DFT results

ScHfZr₂N (P2/m, no. 10), Bi(Sc) center, 1 in 6 | DFT (PBEsol) | density of electronic states g(E) within roughly 0.4 eV on either side of the Fermi level: 0.888 states/eV per atom
Mg₅Au₃ (P6₃/mcm, no. 193) | HSE06 hybrid DFT (remark: doubtful) | density of electronic states g(E) within roughly 0.4 eV on either side of the Fermi level: 0.288 states/eV per atom
RuCo₂CuAl₄ (P4/mmm, no. 123), Au(Co) center (site 1 of 2), 1 in 8 | DFT (PBEsol) | density of electronic states g(E) within roughly 0.4 eV on either side of the Fermi level: 0.368 states/eV per atom
NbO (Pm-3m, no. 221) | DFT (PBEsol) | density of electronic states g(E) within roughly 0.4 eV on either side of the Fermi level: 0.393 states/eV per atom
Sc4HfN4 (R-3m) | HSE06 hybrid DFT | density of electronic states g(E) within roughly 0.4 eV on either side of the Fermi level: 0.295 states/eV per atom
Ca₂IrSi (R3m, no. 160), neutral V(Si) center, 28-atom cell | BEEF-vdW | density of electronic states g(E) within roughly 0.4 eV on either side of the Fermi level: 0.702 states/eV per atom
TiCo₄Al₅ (P4/mmm, no. 123) | DFT (PBEsol) | density of electronic states g(E) within roughly 0.4 eV on either side of the Fermi level: 0.539 states/eV per atom
HfTi₂MoN₄ (P-3m1, no. 164), neutral V(N) center (next to 3 Mo and 3 Ti), 32-atom cell | rMS-RPBEl | density of electronic states g(E) within roughly 0.4 eV on either side of the Fermi level: 0.514 states/eV per atom
Sc₃Cu₂Zn₃ (P-62m, no. 189), neutral Heᵢ center, 24-atom cell | optPBE-vdW | density of electronic states g(E) within roughly 0.4 eV on either side of the Fermi level: 0.758 states/eV per atom
TaWCN (P-6m2), neutral W vacancy (next to 6 C), 32-atom cell | LAK | density of electronic states g(E) within roughly 0.4 eV on either side of the Fermi level: 0.201 states/eV per atom
Mn2RhAuSb2 (P-4m2) | DFT-LDA (remark: doubtful) | density of electronic states g(E) within roughly 0.4 eV on either side of the Fermi level: 0.308 states/eV per atom
Sc₃Ga (Pm-3m, no. 221) | WC | density of electronic states g(E) within roughly 0.4 eV on either side of the Fermi level: 1.305 states/eV per atom
TaW₂MoSe₈ (Cm, no. 8), Te(Se) center (site 8 of 8), 3.12% Te | HSE06+D3(BJ) | density of electronic states g(E) within roughly 0.4 eV on either side of the Fermi level: 0.158 states/eV per atom
PtAu5Ag4 (P4/mmm), Ni substituting for Ag (site 1 of 2), 1 in 16 | DFT (PBEsol) | density of electronic states g(E) within roughly 0.4 eV on either side of the Fermi level: 0.414 states/eV per atom
Ti₄Ru₅Si (P4/mmm, no. 123), neutral Si(Ru) center (site 3 of 3), 40-atom cell | HSE06 hybrid DFT | density of electronic states g(E) within roughly 0.4 eV on either side of the Fermi level: 0.219 states/eV per atom
In₂Al₂NAs₃ (Amm2, no. 38), Cd(In) center (next to 2 As and 2 N), 25% Cd | HSE06 hybrid DFT | density of electronic states g(E) within roughly 0.4 eV on either side of the Fermi level: 0.172 states/eV per atom
SrZnF5 (C2/c), La substituting for Sr, 1 in 4 | HSE06 hybrid DFT (remark: doubtful: the average over energy may be far from the value at the Fermi level itself, and can even change the other way) | density of electronic states g(E) within roughly 0.4 eV on either side of the Fermi level: 0.350 states/eV per atom
ZrTaSe₂Te₂ (P-3m1, no. 164), neutral Teᵢ center, 24-atom cell | r2SCAN+D3(BJ) | density of electronic states g(E) within roughly 0.4 eV on either side of the Fermi level: 0.396 states/eV per atom
BaSrPdAl (R3m, no. 160) | HSE06 hybrid DFT | density of electronic states g(E) within roughly 0.4 eV on either side of the Fermi level: 0.757 states/eV per atom
Fe₁₆Al₁₅Pt (Fm-3m, no. 225) | DFT (PBEsol) | density of electronic states g(E) within roughly 0.4 eV on either side of the Fermi level: 1.182 states/eV per atom | spin polarization around the Fermi energy: -47.92 % | highest spin moment of any atom: 0.831 μ_B
Mg₆Rh₂Pt (P-3m1, no. 164), Zn(Pt) center, 1 in 4 | HSE06 hybrid DFT | density of electronic states g(E) within roughly 0.4 eV on either side of the Fermi level: 0.311 states/eV per atom
A15 Mo₃Sn, W(Sn) center, 1 in 8 | mBEEF | density of electronic states g(E) within roughly 0.4 eV on either side of the Fermi level: 0.637 states/eV per atom
rock-salt TiN (Fm-3m) | PBEsol+U+SOC | density of electronic states g(E) within roughly 0.4 eV on either side of the Fermi level: 0.396 states/eV per atom
Ti₂Si (I4/mcm, no. 140) | BEEF-vdW | density of electronic states g(E) within roughly 0.4 eV on either side of the Fermi level: 0.684 states/eV per atom
WMo₂VTe₈ (P1, no. 1) | v2-sregTM | density of electronic states g(E) within roughly 0.4 eV on either side of the Fermi level: 0.392 states/eV per atom | spin polarization around the Fermi energy: -10.61 % | highest spin moment of any atom: 0.812 μ_B
Ta₄V₂Si₅ (C2/c, no. 15) | HSE06 hybrid DFT | density of electronic states g(E) within roughly 0.4 eV on either side of the Fermi level: 0.406 states/eV per atom
BaMgPb (P4/nmm, no. 129) | rSCAN | density of electronic states g(E) within roughly 0.4 eV on either side of the Fermi level: 0.187 states/eV per atom
Co6Pd (R-3m), Ni substituting for Co (site 1 of 3), 4.17% Ni | DFT (PBEsol) | density of electronic states g(E) within roughly 0.4 eV on either side of the Fermi level: 1.067 states/eV per atom | spin polarization around the Fermi energy: -64.74 % | net μ_spin per cell: 40.41 μ_B | highest spin moment of any atom: 1.786 μ_B
Ca₂Cu₃Ga₂ (C2/m, no. 12) | optB88-vdW | density of electronic states g(E) within roughly 0.4 eV on either side of the Fermi level: 0.465 states/eV per atom
Sr3TaTi2O9 (P-3m1), neutral Sr-on-Ti antisite, 45-atom cell | r2SCAN+SOC | density of electronic states g(E) within roughly 0.4 eV on either side of the Fermi level: 0.146 states/eV per atom
Pt₂Ni₂Cu₂Al₉ (P-3m1, no. 164), Sn(Al) center (next to 6 Ni), 1 in 27 | HSE06 hybrid DFT | density of electronic states g(E) within roughly 0.4 eV on either side of the Fermi level: 0.172 states/eV per atom
Li₄Pt₃Si (R32, no. 155), Sb(Si) center, 1 in 4 | DFT (PBEsol) | density of electronic states g(E) within roughly 0.4 eV on either side of the Fermi level: 0.269 states/eV per atom